First-principles data

Task: estimate the r2SCAN+rVV10 result for K3SnBS5 (No. 11).
Answer: mean atomic volume 27.3 A^3/atom

Q: What does r²SCAN give for W3GaSi5 (tungsten gallium silicide) (No. 5)?
A: The D_calc is 10.31 g cm⁻³, the energy relative to the most stable decomposition products is 55 meV per atom, the cohesive energy per atom is 5.78 eV/atom and the total DOS at the Fermi energy is 0.24 per eV per atom.

Q: What does r²SCAN give for Al35BN36 (No. 156)?
A: The magnetic moment per atom is 0.00 Bohr magnetons per atom.

Q: What does r²SCAN give for the (010) surface of NbMoO4 (niobium molybdenum oxide) (No. 4)?
A: The surface energy per unit area is 1.35 J/m^2.